DFT results

1. HBr/Ge(100) at a coverage of 0.8 HBr per nm² (starting from the clean p(2×2) buckled-dimer surface), recoil ejection of GeBr from the surface, COM kick to GeBr along the outward normal, E$_{recoil}$ = 7.327 eV, 3 Ge-Ge bonds to slab, group's Ge at depth 2.23 Å from topmost atom, A$_{cell}$ = 1.28 nm², T = 0 K, one run: r2SCAN molecular dynamics force on GeBr at 18.39 fs (positive back toward the surface) 2.64 eV/Å, force on GeBr at 35.99 fs (positive back toward the surface) 3.19 eV/Å, force on GeBr at 57.99 fs (positive back toward the surface) 1.86 eV/Å, force on GeBr at 82.19 fs (positive back toward the surface) 1.73 eV/Å, force on GeBr at 108.59 fs (positive back toward the surface) 1.40 eV/Å, force on GeBr at 141.59 fs (positive back toward the surface) 1.23 eV/Å